First-principles data

molybdic anhydride-II by HSE => calculated band gap 3.29 eV [measured: MoO3 (α): band gap = 3.0 eV (approximate, reported values vary from 2.7 to 3.2 eV)]
Os2CuF12 (P-1, No. 2) by r2SCAN+U+rVV10 => electrons per atom (filled shells, Cu 3d) 9.1, band centre from the valence band top (filled shells, Cu 3d) -4.01 eV, electrons per atom (filled shells, Os 5d) 5.0, band centre from the valence band top (filled shells, Os 5d) -4.42 eV, electrons per atom (filled shells, F 2p) 5.5, band centre from the valence band top (filled shells, F 2p) -4.30 eV
Ni2Ti3Si4 (C2/m, No. 12) by r²SCAN => elastic constant (C44) 91.2 GPa, elastic constant (C55) 64.0 GPa, elastic constant (C66) 99.1 GPa, elastic constant (C15) -45.4 GPa, elastic constant (C25) 6.7 GPa, elastic constant (C35) -14.9 GPa
C4H16Cl4CuN2O2 (C2/c, No. 15) by r2SCAN+rVV10 => site moments (Cu) 0.59 μB
PuCuSrS3 (Cmcm, No. 63) by r²SCAN (remark: elastically unstable) => elastic constant (C44) -5.9 GPa, elastic constant (C55) 30.4 GPa, elastic constant (C66) 39.9 GPa
PdCo2Y3 (P4/mmm, No. 123) by r²SCAN => mean Bader charge (Y) 1.49 e, mean Bader charge (Co) -1.46 e, mean Bader charge (Pd) -1.56 e
SbI3Br2Cl6 (P-1, No. 2) by r2SCAN+rVV10 => distance to the next valence band 0.20 eV
Nb2Ta4Ge3C3 (C2/c, No. 15) by r²SCAN => field gradient Vzz (Nb) -0.75 ×10²¹ V/m², field gradient's asymmetry (Nb) 0.39, quadrupole coupling size (Nb) 5.83 MHz, highest NQR line (Nb) 0.960 MHz
Rh9La3GeB2 (P-3m1, No. 164) by r²SCAN => unscreened plasma energy of free electrons 3.08 eV, least unscreened plasma energy over polarisations 2.86 eV, lowest plasmon 12.55 eV, sunlight absorbed by an opaque piece 47 %, daylight through a 10 nm film 20 %, width of hyperbolic range 0.00 eV
Sn2Ag4Y3Si2 (Immm, No. 71) by r²SCAN => energy of formation -0.55 eV per atom
Sr2SBr2 (P-3m1, No. 164) by r2SCAN+rVV10 => calculated least direct gap 4.32 eV
Sn3Rh7B2 (Cmmm, No. 65) by r²SCAN => interband ε2 (0.5 eV) 34, interband ε2 (0.75 eV) 28, interband ε2 (1 eV) 37, interband ε2 (1.25 eV) 42, interband ε2 (1.5 eV) 41, interband ε2 (2 eV) 26
CuFeCr2O7 (P1) by r2SCAN+U => field gradient Vzz (Cu) -15.6 ×10²¹ V/m², field gradient's asymmetry (Cu) 0.52, quadrupole coupling size (Cu) 83.1 MHz, highest NQR line (Cu) 43.4 MHz, field gradient Vzz (Fe) -4.39 ×10²¹ V/m², field gradient's asymmetry (Fe) 0.64
ZnNb5 (Cmmm, No. 65) by r²SCAN => states at the Fermi level 0.98 per eV per atom
C4H10N2O2 (Pnma) by r2SCAN+rVV10 => distance to the next valence band 0.00 eV
Ir2Y5O12 (C2/m, No. 12) by r²SCAN => Curie Weiss temperature 77 K
tricesium monoxide (Cs3O) (P6_3/mcm, No. 193) by r2SCAN+rVV10 => quadrupole coupling size (O) 0.952 MHz, highest NQR line (O) 0.286 MHz
Zr2MoGa2 (P4/mbm) by r²SCAN => nearest neighbours (Ga–Ga) 2.49 Å, nearest neighbours (Zr–Ga) 2.68 Å, nearest neighbours (Mo–Ga) 2.75 Å
Pt2RuV (P4/mmm, No. 123) by r²SCAN => states at the Fermi level per eV per atom of its element (V 3d) 0.76, states at the Fermi level per eV per atom of its element (Ru 4d) 0.95, states at the Fermi level per eV per atom of its element (Pt 5d) 0.46
ordered Hf0.25Zr0.75P (Pm-3m, No. 221) by r²SCAN => electrons per atom (filled shells, Hf 5d) 3.1, electrons per atom (filled shells, Zr 4d) 3.1, band centre from the Fermi level (filled shells, Zr 4d) -3.66 eV, electrons per atom (filled shells, P 3p) 3.8, band centre from the Fermi level (filled shells, P 3p) -4.29 eV
Zn4Ni4Y3 (Immm, No. 71) by r²SCAN => absorption of a small sphere in water (400 to 700 nm) 17 μm²/μm³, absorption of a small sphere in water (700 to 1350 nm) 4.2 μm²/μm³
Sn3Pd5Sr (Cmcm, No. 63) by r²SCAN => plasma frequency 3.31 eV, rms Fermi velocity 4.40 ×10⁵ m/s, resistivity times mean free path 22.0 ×10⁻¹⁶ Ω m², lowest plasma frequency 2.88 eV, highest plasma frequency 3.96 eV, resistivity times mean free path along best axis 16.3 ×10⁻¹⁶ Ω m²
PdAg4Sn (C2/m) by r²SCAN => interband ε2 (3 eV) 8.2, interband ε2 (5 eV) 4.8
MnAu14Zn (Amm2) by r²SCAN => electrons per atom (filled shells, Mn 3d) 5.4, band centre from the Fermi level (filled shells, Mn 3d) -3.71 eV, electrons per atom (filled shells, Au 5d) 9.8, band centre from the Fermi level (filled shells, Au 5d) -4.43 eV, electrons per atom (filled shells, Zn 3d) 10, band centre from the Fermi level (filled shells, Zn 3d) -7.74 eV